Task: estimate the B2GP-PLYP-D3(BJ)//ωB97X-D3(BJ) result for the gas-phase dissociative ionization e⁻ + PMe2(NHtBu) → PMe(NHtBu)⁺ + CH3 + 2 e⁻ (remark: not checked against measurements).
Answer: reaction threshold energy from thermochemistry at 0 K 8.96 eV

Task: estimate the B2GP-PLYP-D3(BJ)//ωB97X-D3(BJ) result for the gas-phase dissociative electron attachment e⁻ + BFI2 → BI2⁻ + F (remark: not checked against measurements).
Answer: reaction threshold energy from thermochemistry at 0 K 5.09 eV